ordered BeSe$_{0.75}$S$_{0.25}$ [P$\bar{4}$3m] was studied in PET-OMat-S (machine-learned potential), where its mixing energy relative to BeSe and BeS in the F$\bar{4}$3m structure equals 11.49 meV/atom.